DFT results

## AlHMe2 adsorbed on a free monolayer of MoS2, undissociated, 0.72 molecules/nm²
r2SCAN+rVV10 results
net Bader charge of the adsorbate: 0.05 e
adsorption-induced vacuum level shift: 0.24 eV